Within optB86b-vdW, the nickel platinum silicide Ni3PtSi4 (space group Pm, no. 6) (remark: doubtful: it includes the strain energy of another functional's geometry) is found to have a ΔH_mix relative to NiSi (Pnma) and PtSi (Pnma) of 3.117 meV per atom.